Calculated properties

When aqueous Si–Si hydrolysis of the silicon model cluster SiH2(OH)–SiH2F (model with 3 extra explicit waters, reacting associatively in pure water) is calculated with LC-ωPBE-D3(BJ)/SMD//B3LYP-D4 (remark: this method missed its lab check), the ΔG‡ at 25 °C (maximum rise in G from the reactants or any prior minimum) is 116.5 kJ mol⁻¹ and the log10 of the pseudo-first-order Eyring rate constant per bond in s⁻¹ at 25 °C in pure water is -7.6.

We ran ωB97M-V/C-PCM//B3LYP-D4 on the aqueous cleavage of the Si-O bond of SiF3-OSi(CH3)3 (a cluster model of a silylated oxide or low-k film) by H3PO4 (associative pathway, 3 additional explicit waters, etchant concentration 1 mol/L) (remark: this method missed its lab check) and found that its ΔG‡ at 25 °C (maximum rise in G from the reactants or any prior minimum) is 61.3 kJ mol⁻¹ and its decadic logarithm of the Eyring–Polanyi rate per bond in s⁻¹ at 25 °C with etchant at 1 mol dm⁻³ is 2.0.

We ran r2SCAN-D4/SMD//B3LYP-D4 on the aqueous cleavage of the Ga-As bond of Ga(OH)2(H2O)-AsH2 (a cluster model of GaAs) by water (no further explicit waters, etchant at 1 mol/L, hydrolysis) (remark: this method missed its lab check; the metal has fewer neighbors than in many solids, so may react far more easily than its film; the metal may hold too few waters; ωB97M-V's barriers on metals are below measured ones) and found that its ΔG‡ at 25 °C (maximum rise in G from the reactants or any prior minimum) is 76.4 kJ mol⁻¹ and its log10 of the pseudo-first-order Eyring rate constant per bond in s⁻¹ at 25 °C in pure water is -0.6.

When the breaking of the Si–N linkage by the OH⁻ ion in water for hydrogen-rich nitride or polysilazane modeled as the SiH3-NHSiH3 cluster (associative pathway, 3 additional explicit waters, etchant concentration 1 mol/L) is calculated with ωB97M-V/C-PCM//B3LYP-D4 (remark: this method missed its lab check; ωB97M-V's Si-N barriers are far below those from measured etch rates), the ΔG‡ at 25 °C (maximum rise in G from the reactants or any prior minimum) is 42.3 kJ mol⁻¹ and the decadic logarithm of the Eyring–Polanyi rate per bond in s⁻¹ at 25 °C with etchant at 1 mol dm⁻³ is 5.4.

We ran DLPNO-CCSD(T)/CBS//B3LYP-D4 plus ωB97M-V/SMD solvation on the aqueous cleavage of the Ge-H bond of GeH(SiH3)(OH)-H (a cluster model of SiGe) by HF (3 further explicit waters, etchant at 1 mol/L, an alternative to the lowest path found, direct path with no adduct) (remark: this method missed its lab check; ωB97M-V's barriers for Ge and SiGe are far above those from measured etch rates) and found that its ΔG‡ at 25 °C (maximum rise in G from the reactants or any prior minimum) is 147.7 kJ mol⁻¹.

We ran LC-ωPBE-D3(BJ)/SMD//B3LYP-D4 on the aqueous cleavage of the Si-Ge bond of SiH2(OH)-Ge(SiH3)3 (a cluster model of SiGe) by F⁻ (3 further explicit waters, etchant at 1 mol/L, an alternative to the lowest path found, direct path with no adduct) (remark: this method missed its lab check; ωB97M-V's barriers for Ge and SiGe are far above those from measured etch rates) and found that its ΔG‡ at 25 °C (maximum rise in G from the reactants or any prior minimum) is 82.4 kJ mol⁻¹.

We ran ωB97M-V/C-PCM//B3LYP-D4 on the cleavage of the Si-N bond in Si(NH2)3-NH2 (Si3N4 cluster model) by aqueous HF in the presence of HCl (3 additional explicit water molecules, 1 M preassociated etchant, associative pathway) (remark: this method missed its lab check; ωB97M-V's Si-N barriers are far below those from measured etch rates) and found that its ΔG‡ at 25 °C (maximum rise in G from the reactants or any prior minimum) is 39.8 kJ mol⁻¹ and its log10(k_Eyring/s⁻¹) per bond at 25 °C with 1 mol/L pre-associated etchant is 5.8.

We ran PBE0-D3(BJ)/SMD//B3LYP-D4 on the hydrolysis of Si(OSiH3)(NH2)2-NHSiH3 (a SiON cluster model) at the Si-N bond by liquid water (model with 3 extra explicit waters, reacting associatively in pure water) (remark: this method missed its lab check; ωB97M-V's Si-N barriers are far below those from measured etch rates) and found that its ΔG‡ at 25 °C (maximum rise in G from the reactants or any prior minimum) is 74.7 kJ mol⁻¹ and its log10 of the pseudo-first-order Eyring rate constant per bond in s⁻¹ at 25 °C in pure water is -0.3.

When Si–C bond hydrolysis of the low-k SiCOH model cluster SiF3-CH3 in liquid water (model with 4 extra explicit waters, reacting associatively in pure water) is calculated with LC-ωPBE-D3(BJ)/SMD//B3LYP-D4 (remark: this method missed its lab check), the ΔG‡ at 25 °C (maximum rise in G from the reactants or any prior minimum) is 150.8 kJ mol⁻¹ and the log10 of the pseudo-first-order Eyring rate constant per bond in s⁻¹ at 25 °C in pure water is -13.6.

We ran LC-ωPBE-D3(BJ)/SMD//B3LYP-D4 on the aqueous cleavage of the Si-F bond of Si(OH)3-F by NH3 (3 further explicit waters, etchant at 1 mol/L, associative path) (remark: this method missed its lab check) and found that its ΔG‡ at 25 °C (maximum rise in G from the reactants or any prior minimum) is 70.7 kJ mol⁻¹ and its decadic logarithm of the Eyring–Polanyi rate per bond in s⁻¹ at 25 °C with etchant at 1 mol dm⁻³ is 0.4.

We ran ωB97M-V/C-PCM//B3LYP-D4 on Si–O bond scission in aqueous SiF3-OSiH3, a molecular model of SiO2, by H2O with the aid of HF (associative pathway, 3 additional explicit waters, etchant concentration 1 mol/L) (remark: this method missed its lab check) and found that its overall free-energy barrier ΔG‡ (25 °C, largest climb from the reactants or any earlier minimum, even an off-pathway one) is 54.0 kJ mol⁻¹ and its decadic logarithm of the Eyring–Polanyi rate per bond in s⁻¹ at 25 °C with etchant at 1 mol dm⁻³ is 3.3.

When water-induced Si–O bond scission in aqueous Si(OSiH3)3-OH (a molecular model of SiO2) (model with 3 extra explicit waters, reacting associatively in pure water) is calculated with r2SCAN-D4/SMD//B3LYP-D4 (remark: this method missed its lab check), the ΔG‡ at 25 °C (maximum rise in G from the reactants or any prior minimum) is 68.4 kJ mol⁻¹ and the log10 of the pseudo-first-order Eyring rate constant per bond in s⁻¹ at 25 °C in pure water is 0.8.